First-principles data

r2SCAN+U+rVV10 predicts that NiK2I4 [No. 2] has a hull distance of 50 meV/atom, a density ρ of 3.91 g/cm^3 and a SOC-corrected formation energy of -1.025 eV/atom.

r2SCAN+U gives Zn2VO9P2 [No. 108] a size of the V NMR quadrupolar coupling CQ of 8.53 MHz, a highest NQR transition frequency for V of 1.83 MHz, a zz component of the P electric-field-gradient tensor in its principal axis system of -2.19 ×10²¹ V/m² and a (Vxx − Vyy)/Vzz at the P site of 0.51.

DFT (r2SCAN) predicts that Co2ScAs2 [No. 129] has an ε″ (interband, 3 eV) of 14 and an ε″ (interband, 5 eV) of 10.

DFT (r2SCAN) predicts that NiCu2Al3 [P4/mmm] has a CIE 1976 lightness of 84, an a* of 0.00, a CIELAB yellow-blue coordinate b* of 1 and a metric chroma C*ab of 1.

DFT (r2SCAN) gives CaNa2F4 [No. 141] a zz component of the Na electric-field-gradient tensor in its principal axis system of 0.85 ×10²¹ V/m², a (Vxx − Vyy)/Vzz at the Na site of 0.92, a size of the Na NMR quadrupolar coupling CQ of 2.13 MHz, a highest NQR transition frequency for Na of 1.20 MHz, a zz component of the Ca electric-field-gradient tensor in its principal axis system of 4.14 ×10²¹ V/m² and a (Vxx − Vyy)/Vzz at the Ca site of 0.00.

DFT (r2SCAN) predicts that Rh5MoTi6 [No. 65] has a Ti 3d projected DOS at the Fermi level (states/eV per Ti atom) of 0.95, a Mo 4d projected DOS at the Fermi level (states/eV per Mo atom) of 0.26 and a Rh 4d projected DOS at the Fermi level (states/eV per Rh atom) of 0.73.

DFT (r2SCAN) gives Zn4Ag4Sr3 [No. 71] a hyperbolic window width of 0.00 eV and an interband ε2 averaged over 800–2500 nm of 40.

DFT (r2SCAN) gives Ca2NpIr3 [R-3m] a Fermi-level density of states of 0.73 per eV per atom.

hybrid DFT (HSE06) gives RbNiPO4 [R-3] a theoretical smallest direct gap of 5.39 eV.

r2SCAN+rVV10 gives RuCuCs2Cl6 [No. 164] a size of the Cu NMR quadrupolar coupling CQ of 39.2 MHz, a highest NQR transition frequency for Cu of 19.6 MHz, a zz component of the Ru electric-field-gradient tensor in its principal axis system of 15.2 ×10²¹ V/m², a (Vxx − Vyy)/Vzz at the Ru site of 0.00, a size of the Ru NMR quadrupolar coupling CQ of 169 MHz and a highest NQR transition frequency for Ru of 50.6 MHz.

hybrid DFT (HSE06) predicts that Nb7LiO12 [No. 14] has a theoretical smallest direct gap of 0.71 eV.

DFT (r2SCAN) predicts that Mg3NiIn [Pmma] has a size of the In NMR quadrupolar coupling CQ of 22.6 MHz and a highest NQR transition frequency for In of 3.49 MHz.

DFT (r2SCAN) predicts that ScRh6Ge4 [P-6m2] has a Fermi-level density of states of 0.36 per eV per atom.

DFT (r2SCAN) predicts that scheelite gadolinium vanadate has a bulk-to-shear modulus ratio of 2.47, a P-wave velocity VP of 6.14 km/s, a shear wave velocity of 3.15 km/s, a mean acoustic wave velocity of 3.53 km/s, a Debye temperature of 456 K and a κ_min of 1.3 W m⁻¹ K⁻¹.

r2SCAN+U gives FeFr2F6 [No. 139] a formation energy per atom of -2.6 eV/atom.

DFT (r2SCAN) predicts that Nd2W2O13Te2 [No. 2] has an electron effective mass along a direction 5° from [101] of 2.4 m₀, an effective electron mass along a direction 9° from [010] of 6.5 m₀ and an electron effective mass along a direction 24° from [100] of 11 m₀.